Calculated properties

orthorhombic magnesium cadmium selenide (MgCdSe2) (space group Pmc2_1) by r2SCAN+rVV10 => Se a-axis RMS displacement at 298 K 0.127 Å, RMS atomic displacement (Se, b axis, 298 K) 0.132 Å, u_rms of Se along c at 298 K 0.131 Å
orthorhombic barium chromium oxide (BaCr2O4) (space group Pmmn), T = 300 K by r2SCAN+U => size of cubic forces relative to harmonic forces in per cent for classical thermal motion 14, four-phonon scattering as a percentage of all scattering of heat-carrying phonons 4, off-diagonal contribution to lattice thermal conductivity in percent 3